Compound, Symmetry, Case, Theory, Frequency below which heat is carried (50%) [cm-1], Frequency below which heat is carried (90%) [cm-1]
Hf(CN2)2 (hafnium carbodiimide), "Pbcn, #60", T = 300 K, r2SCAN meta-GGA, 43, 179
CuIn2AsTe2, I-4m2, at 600 K, r2SCAN+rVV10, 31, 74
intermetallic Cr2Al, "I4/mmm, #139", T = 300 K, r2SCAN meta-GGA, 172, 246
Ca8N4S, "F-43m, #216", T = 600 K, r2SCAN meta-GGA, 54, 143
K2PrCl5 (potassium praseodymium chloride), "Pnma, #62", T = 300 K, r2SCAN+rVV10, 32, 97
Y3Sc2Al3O12 (yttrium scandium aluminum garnet), "Ia-3d, #230", T = 600 K, r2SCAN meta-GGA, 60, 217
Sr2NBr, R-3m, at 600 K, r2SCAN meta-GGA, 66, 139
HfNiSi, F-43m, at 300 K, r2SCAN meta-GGA, 49, 107